Crystal; Symmetry; Method; Elastic constant C44 [GPa]; Elastic constant C55 [GPa]; Elastic constant C66 [GPa]; Elastic constant C15 [GPa]; Elastic constant C25 [GPa]; Elastic constant C35 [GPa]
Sr2EuMoO6; P2_1/c; DFT (r2SCAN); 61.2; 51.5; 66.4; -3.4; 9.6; -10.8